Calculated properties

With r2SCAN, we obtain for the (211) surface of BaLaCu2O6 in Fm-3m a surface energy γ of 1.17 J/m².
Calculations on the SnIn8O8(210) surface in Fm-3m with r2SCAN yield a surface energy γ of 0.43 J/m².
Calculations on the ReHf2B2(111) surface in P4/mbm with PBEsol yield a surface energy γ of 3.48 J/m².
Calculations on the Sn2TlBr5(310) surface in I4/mcm with r²SCAN+rVV10 yield a surface energy γ of 0.26 J/m².
Calculations on the (511) surface of HgSe2 in Pa-3 with r²SCAN+rVV10 (remark: perhaps lowered by a distortion) yield a surface energy γ of 0.34 J/m².
With r²SCAN+U, we obtain for the CsCuO3(120) surface in P21/c (remark: perhaps lowered by a distortion) a surface energy γ of 0.17 J/m².
Calculations on the InMg2(0001) surface in P-62m with r2SCAN yield a surface energy γ of 0.65 J/m².
Calculations on the Nb12Ta6Bi4O13(001) surface in P4mm with r2SCAN yield a surface energy γ of 0.34 J/m².
Calculations on the NaAlSi6OC4N14(10-2) surface in P1 with r2SCAN yield a surface energy γ of 1.28 J/m².
With r2SCAN, we obtain for the Cu7S3Cl4(100) surface in Cm a surface energy γ of 0.12 J/m².
With r2SCAN, we obtain for the (120) surface of MoOF4 in I4 a surface energy γ of 0.06 J/m².
Calculations on the Be6Ni2Si(112) surface in I41/amd (non-spin-polarized) with r2SCAN yield a surface energy γ of 2.12 J/m².
Calculations on the Sb2Te3(0001) surface in P-3m1 with r²SCAN+rVV10 yield a surface energy γ of 0.15 J/m².
Calculations on the (10-1) surface of Nb4Mo2C5 in C2/m with r2SCAN yield a surface energy γ of 1.69 J/m².
With r2SCAN, we obtain for the (11-20) surface of Sc2In3Al3S12 in P312 a surface energy γ of 0.45 J/m².
With r²SCAN+rVV10, we obtain for the Bi3SiS6(010) surface in Cmc21 a surface energy γ of 0.24 J/m².
With r2SCAN, we obtain for the (041) surface of Ac2O3 in Cmcm a surface energy γ of 0.81 J/m².
With r²SCAN+rVV10, we obtain for the Li5Te4I(101) surface in I4/mmm (remark: perhaps lowered by a distortion) a surface energy γ of 0.08 J/m².
Calculations on the W4YLa3B16(211) surface in Pm with r2SCAN (remark: may be polar) yield a surface energy γ of 2.27 J/m².
Calculations on the GaZn2CuSe4(102) surface in I-4 with r2SCAN yield a surface energy γ of 0.44 J/m².
Calculations on the Cd3MgSb8(311) surface in C222 with r²SCAN+rVV10 yield a surface energy γ of 0.53 J/m².
Calculations on the Zn2Pt2Ir2WTi(113) surface in P-4m2 with r2SCAN yield a surface energy γ of 2.13 J/m².
Calculations on the Al2H3F3(10-10) surface in R32 with r2SCAN yield a surface energy γ of 0.77 J/m².
With r2SCAN, we obtain for the AgBaSb(10-12) surface in P63/mmc a surface energy γ of 0.61 J/m².
Calculations on the (100) surface of Zr3Co3CuSnBi2 in Imm2 (no spin) with r²SCAN+rVV10 yield a surface energy γ of 1.76 J/m².
Calculations on the BiTeF(201) surface in P4/nmm with r2SCAN (remark: perhaps lowered by a distortion) yield a surface energy γ of 0.10 J/m².
Calculations on the Ag3Eu6TlTe14(10-11) surface in P63/mcm with r²SCAN+rVV10 (remark: perhaps lowered by a distortion) yield a surface energy γ of 0.54 J/m².
Calculations on the (100) surface of MgCdI4 in I-4 with r2SCAN yield a surface energy γ of 0.18 J/m².
With r²SCAN+rVV10, we obtain for the (151) surface of Au2Zn3 in Fdd2 a surface energy γ of 1.06 J/m².
Calculations on the AgCsGe2Cl6(210) surface in Pa-3 with r2SCAN yield a surface energy γ of 0.10 J/m².
With r²SCAN+rVV10, we obtain for the (103) surface of CdBeTe2 in I-42d a surface energy γ of 0.59 J/m².
With r2SCAN, we obtain for the (121) surface of AgO in P42/m a surface energy γ of 0.61 J/m².